Crystal  Symmetry  Functional  N(E) within ~0.4 eV of EF [states/eV per atom]  Mixing energy relative to Ga2AlNAs2 and Ga2BNAs2 in the P3m1 structure [meV atom⁻¹]
Ga4AlBN2As4  Cm  HSE  0.047  20.14